Simulation summary

Cu$_2$Pt$_3$ in R-3m, no. 166; GGA-PBEsol; E$_{form}$ -0.12 eV atom⁻¹
Sr2AlNbO6 in Fm-3m; revTPSS; E$_{form}$ -2.99 eV atom⁻¹
Hg4Zn2Se5Te in P3m1; HSE (remark: doubtful: it includes the strain energy of another functional's geometry); E$_{form}$ -0.43 eV atom⁻¹
TiRuBi$_2$O$_6$ in C2/m, no. 12; TPSS (remark: doubtful: it includes the strain energy of another functional's geometry); E$_{form}$ -1.47 eV atom⁻¹
Ca3Y3As2PS3 in Cm; HSE; E$_{form}$ -1.99 eV atom⁻¹
Ca2Sc2O5 in C2/m; r2SCAN+rVV10 (remark: doubtful: it includes the strain energy of another functional's geometry); E$_{form}$ -3.60 eV atom⁻¹
CuCdAs in I4$_1$md, no. 109; r²SCAN; E$_{form}$ 0.07 eV atom⁻¹
Cu$_3$PtCo$_3$ in R3m, no. 160; GGA-PBEsol; E$_{form}$ 0.14 eV atom⁻¹
Ga$_4$BN$_2$As$_3$ in R3m, no. 160; MS-PBEl (remark: doubtful: it includes the strain energy of another functional's geometry); E$_{form}$ 0.33 eV atom⁻¹
NaGe6 in Cmcm; r²SCAN; E$_{form}$ 0.02 eV atom⁻¹
Au$_3$PSe$_4$ in Pmn2$_1$, no. 31; GGA-PBEsol; E$_{form}$ 0.06 eV atom⁻¹
MoTi$_6$Sb$_2$ in P-62m, no. 189; PET-OMat-S (machine-learned potential); E$_{form}$ -0.28 eV atom⁻¹
HgCd$_2$MgTe$_4$ in P3m1, no. 156; PET-OMat-S (machine-learned potential); E$_{form}$ -0.49 eV atom⁻¹
Y5Cu4Al in P4/mmm; HSE; E$_{form}$ -0.30 eV atom⁻¹
B$_2$Al$_3$As$_4$Sb in Imm2, no. 44; r²SCAN; E$_{form}$ -0.12 eV atom⁻¹
C13H6F4O4Te in P212121; DFT-LDA (remark: doubtful: it includes the strain energy of another functional's geometry); E$_{form}$ -0.49 eV atom⁻¹